Calculated properties

Ga3SbN4 [Cm] | PBEsol (remark: doubtful: the gap is so narrow that the bands may be inverted) | reciprocal of the direction-averaged inverse hole effective mass 0.867 mₑ
AlGaMgO4 [R3m] | r²SCAN | reciprocal of the direction-averaged inverse hole effective mass 1.138 mₑ
Sn4Se5S3 [Cm], +0.5% uniaxial strain along [100] | r2SCAN+D3(BJ) (remark: doubtful) | reciprocal of the direction-averaged inverse hole effective mass 0.741 mₑ
CdHgZn3Te5 [Cm], uniaxial strain ε = +3% along [001] | GLLB-SC | reciprocal of the direction-averaged inverse hole effective mass 0.167 mₑ